Calculated properties

V2IrB2 in Pnnm, dilute limit of Cu doping
functional: DFT-r2SCAN
remark: it replaces Ir
solution energy referenced to the solute chemical potential at saturation: 0.62 eV
volume change ΔV: -2.7 Å³ per solute atom

hexagonal WC, dilute W-site Mg (Mg_W)
functional: DFT-r2SCAN
solution energy referenced to the solute chemical potential at saturation: 3.65 eV
volume change ΔV: 1.4 Å³ per solute atom

NbS in P-6m2, dilute limit of Si doping
functional: DFT-r2SCAN
remark: it replaces S
solution energy referenced to the solute chemical potential at saturation: 0.30 eV
volume change ΔV: 2.0 Å³ per solute atom

B20 CoSi in P2_13, dilute limit of Ni doping
functional: DFT-r2SCAN
remark: it replaces Co
solution energy referenced to the solute chemical potential at saturation: -0.11 eV
volume change ΔV: 0.7 Å³ per solute atom

TaSiAs in P4/nmm, dilute limit of Hf doping
functional: DFT-r2SCAN
remark: it replaces Ta
solution energy referenced to the solute chemical potential at saturation: 0.03 eV
volume change ΔV: 3.8 Å³ per solute atom

AlB2-type TaB2, dilute limit of Ag doping
functional: DFT-r2SCAN
remark: it replaces Ta
solution energy referenced to the solute chemical potential at saturation: 2.60 eV
volume change ΔV: 3.3 Å³ per solute atom
strongest solute–vacancy binding energy among neighboring sites: 0.28 eV

LaRu2As2 in I4/mmm, dilute limit of Ba doping
functional: DFT-r2SCAN
remark: it replaces La
solution energy referenced to the solute chemical potential at saturation: 0.53 eV
volume change ΔV: 6.5 Å³ per solute atom

LuNi4B in P6/mmm, dilute limit of Y doping
functional: DFT-r2SCAN
remark: it replaces Lu
solution energy referenced to the solute chemical potential at saturation: -0.09 eV
volume change ΔV: 1.9 Å³ per solute atom

Hf5C4N in Immm, dilute Hf-site vanadium
functional: DFT-r2SCAN
solution energy referenced to the solute chemical potential at saturation: 1.01 eV
volume change ΔV: -5.5 Å³ per solute atom
impurity magnetic moment: 0.9 Bohr magnetons

epsilon-Cu3Sn in Pmmn, dilute Au solute
functional: DFT-r2SCAN
remark: it replaces Sn
solution energy referenced to the solute chemical potential at saturation: 0.13 eV
volume change ΔV: -4.1 Å³ per solute atom

rock-salt PrAs, dilute limit of Sr doping
functional: r2SCAN+rVV10
remark: it replaces Pr
solution energy referenced to the solute chemical potential at saturation: 0.36 eV
volume change ΔV: 5.8 Å³ per solute atom
strongest solute–vacancy binding energy among neighboring sites: 0.58 eV

chalcopyrite CdSnAs2, dilute limit of Sr doping
functional: r2SCAN+rVV10
remark: it replaces Cd
solution energy referenced to the solute chemical potential at saturation: 1.49 eV
volume change ΔV: 22.2 Å³ per solute atom